Computed values

orthorhombic Rb$_{3}$Cd$_{2}$Cl$_{4}$F$_{3}$ in Imm2
functional: r2SCAN+rVV10
zz component of the Cd electric-field-gradient tensor in its principal axis system: 4.28 ×10²¹ V/m²
EFG asymmetry (Cd): 0.58

orthorhombic Mg$_{7}$Rh$_{2}$Sn$_{2}$ in Immm
functional: r²SCAN
Rh 4d contribution to N(E$_{F}$) in states per eV per Rh atom: 0.34
Sn 5s contribution to N(E$_{F}$) in states per eV per Sn atom: 0.035
Sn 5p contribution to N(E$_{F}$) in states per eV per Sn atom: 0.51

C13H12N4O4 in P21
functional: r2SCAN+rVV10
electron occupation of the 2p subshell per carbon atom: 2.8
occupied C 2p band center relative to the valence band maximum: -4.80 eV
electron occupation of the 1s subshell per hydrogen atom: 0.7
occupied H 1s band center relative to the valence band maximum: -5.48 eV
electron occupation of the 2p subshell per oxygen atom: 4.4
occupied O 2p band center relative to the valence band maximum: -3.63 eV

Ca2Cr2O5 in Ima2
functional: r2SCAN+U
second-order elastic constant C$_{44}$: 83.8 GPa
second-order elastic constant C$_{55}$: 49.1 GPa
second-order elastic constant C$_{66}$: 59.6 GPa

monoclinic Fe$_{2}$Pt$_{8}$In in C2/m
functional: r²SCAN
electron occupation of the 3d subshell per iron atom: 6.4
DOS-weighted average of E − E$_{F}$ over occupied Fe 3d states: -3.95 eV
electron occupation of the 5d subshell per platinum atom: 9.0
DOS-weighted average of E − E$_{F}$ over occupied Pt 5d states: -3.44 eV
electron occupation of the 5s subshell per indium atom: 1.1
DOS-weighted average of E − E$_{F}$ over occupied In 5s states: -7.01 eV

hexagonal Ta$_{2}$Fe$_{3}$Si in P6$_{3}$/mmc
functional: r²SCAN
abs(m$_{spin}$) on Fe (SOC): 2.12 Bohr magnetons

Sn2SbTe in R-3m
functional: r2SCAN+rVV10
ΔE$_{f}$: -0.12 eV per atom

trigonal RaSr$_{2}$P$_{2}$ in P$\bar{3}$m1
functional: r2SCAN+rVV10
average electron effective mass: 0.73 m₀